formula; system; functional; remark; result
the reaction Ru(acac)2(CO)2* → Ru(CH3C(O)CHC(CH2)O)(acac)(CO)2* + H* on Ru(10-15); acac: acetylacetonate; harmonic transition-state theory on r2SCAN+rVV10//rev-vdW-DF2; the same calculation in rev-vdW-DF2 missed its lab check on barriers; "log10 k_fwd (s⁻¹) at 200 °C 10.7; log10 k_fwd (s⁻¹) at 300 °C 10.9; log10 k_fwd (s⁻¹) at 400 °C 11.1; log10 of the reverse reaction rate per site in s⁻¹ at unit coverages and 300 °C -11.0; log10 of the reactive uptake coefficient per gas-surface collision at T = 300 °C 0.0"
surface reaction MoO2I2_ads → MoOI2_ads + O_ads on single-crystal Mo(110); -; harmonic transition-state theory on optB88-vdW//rev-vdW-DF2; "the same calculation in rev-vdW-DF2 missed its lab check on barriers; it probably has a faster way to split"; "log10 k_fwd (s⁻¹) at 200 °C 8.7; log10 k_fwd (s⁻¹) at 300 °C 9.4; log10 k_fwd (s⁻¹) at 400 °C 10.0; log10 of the reverse reaction rate per site in s⁻¹ at unit coverages and 300 °C 6.3; log10 of the reactive uptake coefficient per gas-surface collision at T = 300 °C 0.0"
the reaction Rh(acac)2* + H* → Rh(acac)* + Hacac* on Rh(211); Hacac: acetylacetone (enol), acac: acetylacetonate; harmonic transition-state theory on RPBE//rev-vdW-DF2; only an estimate, as no saddle converged; "common logarithm of the rate constant of the forward reaction in s⁻¹ per site, at 200 °C and unit coverages -3.9; common logarithm of the rate constant of the forward reaction in s⁻¹ per site, at 300 °C and unit coverages -1.0; common logarithm of the rate constant of the forward reaction in s⁻¹ per site, at 400 °C and unit coverages 1.0; log10 of the reverse reaction rate per site in s⁻¹ at unit coverages and 300 °C -1.9"
splitting of an adsorbed H2 molecule into 2 H adatoms on Si-precovered Ir(111), Si coverage 16.5 nm⁻²; 1.03 nm² surface supercell; harmonic transition-state theory on rev-vdW-DF2; "this method missed its lab check on clean surfaces' barriers; the surface itself rearranges; the layer has a lower arrangement that the search missed; the layer is metastable"; "log10 k_fwd (s⁻¹) at 200 °C 3.0; log10 k_fwd (s⁻¹) at 300 °C 4.1; log10 k_fwd (s⁻¹) at 400 °C 4.9"